Computed values

Q: What does HSE06 hybrid DFT give for N on Si's site with added H near the interface of SiO2 on Si0.75Ge0.25(001) strained to Si (depth in Si₀.₇₅Ge₀.₂₅ = 2.4 Å, relative to interface 1) (remark: one site in one model)?
A: The net magnetic moment (spin only) in charge state -2 is 0.00 Bohr magnetons and the maximum Hirshfeld spin moment on a single atom (Si), charge state -2 is -0.08 Bohr magnetons.

Task: estimate the HSE06 hybrid DFT result for O interstitial near the SiO₂/Si₃N₄ interface (5.8 Å from interface 1 on the a-SiO₂ side, q = 0: 1 O + 1 Si neighbours, q = -2: 2 Si neighbours) (remark: one site in one model; its depth differs with its charge).
Answer: net magnetic moment (spin only) in charge state -1 1 Bohr magnetons, minimum bond length at the O atom (O–Si bond), charge state -1 1.678 Å, IAO charge of the O atom, charge state -1 -0.55 e and maximum Hirshfeld spin moment on a single atom (O), charge state -1 0.86 Bohr magnetons

Task: estimate the HSE06 hybrid DFT result for a complex of one oxygen vacancy and 2 hydrogen atoms near the interface of Si₄O₅N₂ on Si(001) (0.6 Å from interface 2 on the Si side) (remark: one site in one model).
Answer: net magnetic moment (spin only) in charge state +1 1 Bohr magnetons and maximum Hirshfeld spin moment on a single atom (Si), charge state +1 0.31 Bohr magnetons

Task: estimate the HSE06 hybrid DFT result for the oxygen vacancy with an added hydrogen atom near the interface of Al₂O₃ deposited on GaN(0001) (depth 4.8 Å in a-Al₂O₃ from interface 1 with the Ga face (0001) of GaN) (remark: one site in one model).
Answer: net magnetic moment (spin only) in charge state 0 1 Bohr magnetons, minimum bond length at the H atom (H–Al bond), charge state 0 1.655 Å, IAO charge of the H atom, charge state 0 -0.25 e and maximum Hirshfeld spin moment on a single atom (Al), charge state 0 0.36 Bohr magnetons

Task: estimate the HSE06 hybrid DFT result for interstitial H near the Al₂O₃/Al₀.₂₅Ga₀.₇₅N(0001) interface (5.0 Å into the Al0.25Ga0.75N from interface 2, the N face, (000-1), of Al0.25Ga0.75N against Al2O3, bonded to 1 N at charge +1, bonded to 2 Al + 1 Ga at charge -1) (remark: one site in one model).
Answer: net magnetic moment (spin only) in charge state -1 0.00 Bohr magnetons, minimum bond length at the H atom (H–Al bond), charge state -1 1.747 Å and IAO charge of the H atom, charge state -1 -0.29 e

Task: estimate the HSE06 hybrid DFT result for oxygen interstitial close to the amorphous Al₂O₃/amorphous InGaZnO₄ interface (4.1 Å into the amorphous InGaZnO4 from interface 2, bonded to 1 Ga + 1 O + 1 Zn at charge 0, bonded to 1 Al + 2 In + 1 Zn at charge -2) (remark: one site in one model).
Answer: net magnetic moment (spin only) in charge state 0 0.00 Bohr magnetons, distance from the O atom to its nearest bonded neighbour, O, charge state 0 1.465 Å and IAO charge of the O atom, charge state 0 -0.54 e

Task: estimate the HSE06 hybrid DFT result for a missing oxygen atom with 2 added hydrogen atoms near the interface of SiO₂ with the polar faces of GaN (depth 0.7 Å in a-SiO₂ from interface 1 with the Ga face (0001) of GaN) (remark: one site in one model).
Answer: net magnetic moment (spin only) in charge state 0 0.00 Bohr magnetons

Q: What does HSE06 hybrid DFT give for yttrium substituting for hafnium near the interface of amorphous HfO₂ on amorphous InGaZn₄O₇ (0.7 Å from interface 1 in a-HfO₂, coordinated by 5 O) (remark: one site in one model)?
A: The net magnetic moment (spin only) in charge state +1 is 0.00 Bohr magnetons, the minimum bond length at the Y atom (Y–O bond), charge state +1 is 2.101 Å and the IAO charge of the Y atom, charge state +1 is 1.20 e.

Task: estimate the HSE06 hybrid DFT result for interstitial H near the interface of monoclinic ZrO2(001) on amorphous SiO2 (0.7 Å into the amorphous SiO2 from interface 1, bonded to 1 O at charge +1, bonded to 1 Si at charge -1) (remark: one site in one model; its depth differs with its charge).
Answer: net magnetic moment (spin only) in charge state +1 0.00 Bohr magnetons, minimum bond length at the H atom (H–O bond), charge state +1 0.962 Å and IAO charge of the H atom, charge state +1 0.41 e

Q: What does HSE06 hybrid DFT give for V_O with 2 added H near the a-HfO₂/a-Al₂O₃ interface (depth in a-Al₂O₃ = 0.1 Å, relative to interface 1) (remark: one site in one model; the passivant doesn't stay bonded at the defect)?
A: The net magnetic moment (spin only) in charge state +3 is 1 Bohr magnetons and the maximum Hirshfeld spin moment on a single atom (Al), charge state +3 is 0.37 Bohr magnetons.

Q: What does HSE06 hybrid DFT give for As on Ga's site near the interface of Al2O3 on cation-terminated In0.5Ga0.5As(001) (6.5 Å into the In0.5Ga0.5As from interface 1, the upper cation-terminated (001) face of In0.5Ga0.5As against Al2O3, at a site bonded to 4 As) (remark: one site in one model)?
A: The net magnetic moment (spin only) in charge state +1 is 1 Bohr magnetons, the distance from the As atom to its nearest bonded neighbour, As, charge state +1 is 2.499 Å, the IAO charge of the As atom, charge state +1 is 0.25 e and the maximum Hirshfeld spin moment on a single atom (As), charge state +1 is 0.21 Bohr magnetons.

Task: estimate the HSE06 hybrid DFT result for an O vacancy with added H near the interface of GeO2 on Ge(001) (0.4 Å into the amorphous GeO2 from interface 1) (remark: one site in one model; the passivant doesn't stay bonded at the defect).
Answer: net magnetic moment (spin only) in charge state +3 0.00 Bohr magnetons, minimum bond length at the H atom (H–O bond), charge state +3 0.981 Å and IAO charge of the H atom, charge state +3 0.40 e